{"compound": "intermediate in the gas-phase formation of NbHF4 and Al(CH3)2F from NbF5 and AlH(CH3)2 via ligand exchange", "system": "spin singlet, original and newly formed bonds coexisting", "method": "r2SCAN-D4//ωB97X-D3(BJ)", "remark": "not checked against measurements", "enthalpy relative to the separated reactants at 298 K [kJ mol⁻¹]": -136.1}